Calculated properties

At the r2SCAN on r2SCAN+rVV10 geometries level, a surface Ni atom (bonded to 6 Al and 4 Ni, and to Br of the adsorbate; 0.1 Å below the adsorbate-free surface's top heavy atom; one of 4 alike) beside reacted Br2 (split into 2 × Br (on Al and Ni)) on clean NiAl(110) surface (surface coverage 1.08 nm⁻²) (remark: other products may be lower) shows a Q_Bader of Ni (ground state) of -1.43 e and a Bader charge on Ni in the core-hole state, including the charge of the hole of -0.64 e. According to r2SCAN on r2SCAN+rVV10 geometries, a surface Ni atom (bonded to H and 4 Si, and to Al of the adsorbate; 0.1 Å above the adsorbate-free surface's top heavy atom) beside reacted AlH3(NMe3) (split into C3H11AlN (on Ni and Si) and H (on Si)) on clean NiSi(010) surface (indexed in Pnma with b as the shortest axis) (surface coverage 0.89 nm⁻²) (remark: the thin slab distorts; the surface is metastable, as it has a lower form; other products may be lower) has a Q_Bader of Ni (ground state) of -0.65 e and a Bader charge on Ni in the core-hole state, including the charge of the hole of -0.23 e.